compound; system; functional; remark; result
gas-phase dissociative ionization e⁻ + MgH(iPr) → MgH⁺ + iPr + 2 e⁻; -; B2GP-PLYP-D3(BJ)//ωB97X-D3(BJ); not checked against measurements; thermochemical threshold at 0 K 9.09 eV
the aqueous cleavage of the Si-O bond of SiF3-OAs(OH)2 (a cluster model of arsenic-doped oxide) by acid hydrolysis with H3O⁺; 3 further explicit waters, etchant at 1 mol/L, associative path; LC-ωPBE-D3(BJ)/SMD//B3LYP-D4; "this method missed its lab check; the change with temperature is unreliable; probably too high, as the hydronium must stay beside the bond"; "per-bond log10 TST rate (rate in s⁻¹) for 1 M etchant at T = 80 °C 2.6; per-bond log10 TST rate (rate in s⁻¹) for 1 M etchant at T = 160 °C 2.3"
a-InGaZnO4 (cooling rate 270 K/ps); "O atom (neighbours Ga at 1.83 Å (which has 4 O), Ga at 1.87 Å (4 O), In at 2.16 Å (5 O); 2.41 Å from the defect) at an O vacancy (charge +2; the missing O was bonded to 3 In and 1 Ga; nearest metals In at 2.2 Å, In at 2.3 Å, Ga at 2.3 Å, In at 2.7 Å and In at 3.4 Å), smeared by 1 eV, energy axis anchored to the peak position measured for ZnO"; r2SCAN with half a core hole; "not checked against measurements; a learned potential made the glass; the structure isn't a minimum in HSE06"; "σ_peak (O K-edge absorption, 1st of 2 peaks) 1.32 Mb; O K-edge XANES peak height (absolute cross section, 2nd of 2 peaks) 0.46 Mb"
the reaction Zn(acac)* → Zn* + acac* on Rh(111); acac: acetylacetonate; r2SCAN+rVV10//rev-vdW-DF2; "this method puts whole depositions too far uphill; the slab's lower magnetic state isn't used"; energy change of the surface reaction, each species adsorbed on its own 0.13 eV
the reaction Ir(CH2CHCHCH2)(Cp)* + O* → Ir(CH2CHCHCH2)* + cyclo[CH(O)CHCHCHCH]* on Ir(211); -; rev-vdW-DF2; "this method missed its lab check; the barrier may be far too high, as the path may not begin at the reactant's lowest pose; DFT didn't follow the whole path"; E_a relative to separately adsorbed reactants 3.68 eV
wurtzite-structure AlN with 4.17% of its cation sites occupied by B; biaxially strained (+1%) (0001) film, single Al46B2N48 SQS, coherent polarization reversal through the layered hexagonal phase; GGA-PBEsol; "the same calculation in r2SCAN+rVV10 missed its lab check; real films switch at far lower fields"; "intrinsic coercive field for forward switching, from the steepest slope of the energy path 31.2 MV/cm; intrinsic coercive field for backward switching, from the steepest slope of the energy path 31.2 MV/cm"
the reaction IrH(PF3)4* → IrH(PF3)3* + PF3* on Al/Ir-terminated IrAl(110); -; RPBE//rev-vdW-DF2; this method puts whole depositions too far uphill; energy change of the surface reaction, each species adsorbed on its own -2.16 eV
amorphous In-Ga-Zn-O (In:Ga:Zn = 5:1:6); "O atom (bonded to 2 In and 2 Zn; 3.26 Å from the defect) at an O vacancy holding two H (charge 0; as two H on metals; the missing O was bonded to 2 In and 1 Ga; nearest metals Ga at 1.8 Å, In at 2.1 Å, Zn at 3.0 Å, In at 3.2 Å and Zn at 3.4 Å)"; LAK on r2SCAN geometries; "such values missed their lab check; a learned potential made the glass; includes a lasting rearrangement of the glass"; ¹⁷O NMR quadrupolar coupling parameter C_Q 4.48 MHz
gas-phase dissociative ionization e⁻ + GaH2Et → GaHEt⁺ + H + 2 e⁻; -; ωB97M-V//ωB97X-D3(BJ); not checked against measurements; thermochemical threshold at 0 K 9.69 eV
anatase (titania); Fe_Ti, charge -1, spin 5/2, about D2d symmetry, nucleus: Ti with 6 O at 1.87 to 1.99 Å, 3.75 Å from the atom with the most spin, mean of 4 alike; HSE; -; "integrated spin magnetization in the atom's Voronoi volume 0.021 electrons; s-projected spin magnetization within the atom's PAW sphere 0.001 electrons; p contribution to the site's PAW-sphere spin magnetisation 0.002 electrons; d-orbital spin population in the atom's PAW sphere 0.022 electrons"
polar orthorhombic (Pca21) HfO2; (001) film at +1% biaxial strain, single domain, axis 1 the long one and 3 along the polarization as counted from fluorite; r²SCAN; not checked against measurements; "stiffness matrix element C44 95 GPa; stiffness matrix element C55 84 GPa; stiffness matrix element C66 126 GPa"
cleavage of the InH2–PH3 bond in gas-phase InH2(PH3); -; r2SCAN-D4//ωB97X-D3(BJ); not checked against measurements; ΔE_diss(0 K) 0.39 eV